Computed values

Calculations on a Sb atom (in Cl2Sb; bonded to 2 Cl, and to O of the surface) of the adsorbed product of the step O-H* + SbCl3 → O-SbCl2* + HCl on hydroxylated α-Al$_2$O$_3$(0001) (15.3 bridging OH/nm²) (0.73 nm⁻² coverage) with HSE06 ΔSCF on r2SCAN+rVV10 geometries (remark: its lab check passed, but had no case like this; its calibration, in a metal, may not carry over; the product may have lower forms; less sure, as electrons probably drifted into a level that the hole pulls down) yield a Sb 3d5/2 core ionization energy (relative to the vacuum level of the surface with no adsorbate, calibrated using one experimental peak) of 534.69 eV. With PBEsol ΔSCF on r2SCAN+rVV10 geometries, we obtain for a Sb atom (in C6H18BiClSbSi2; bonded to 2 Si and Bi) of the adsorbed product of the step O-BiCl2* + Sb(SiMe3)3 → O-BiCl(Sb(SiMe3)2)* + SiMe3Cl (earlier: BiCl3 binds at O-H and loses Cl as HCl) on α-cristobalite SiO$_2$(101) surface with 4.9 single silanol groups per nm² (0.61 nm⁻² coverage) (remark: its lab check passed, but had no case like this; its calibration, in a metal, may not carry over; the product may have lower forms; less sure, as electrons probably drifted into a level that the hole pulls down) a Sb 3d5/2 core ionization energy (relative to the vacuum level of the surface with no adsorbate, calibrated using one experimental peak) of 533.23 eV. With HSE06 ΔSCF on r2SCAN+rVV10 geometries, we obtain for a Sb atom (in C4H10O2Sb; bonded to 2 O, and to Si of the surface) of the adsorbed product of the step Si-H* + Sb(OEt)3 → Si-Sb(OEt)2* + EtOH on hydrogen-passivated Si(100)-2×1 surface with a single H on every dimer atom (0.85 nm⁻² coverage) (remark: its lab check passed, but had no case like this; its calibration, in a metal, may not carry over; the product may have lower forms; less sure, as electrons probably drifted into a level that the hole pulls down) a Sb 3d5/2 core ionization energy (relative to the vacuum level of the surface with no adsorbate, calibrated using one experimental peak) of 533.95 eV.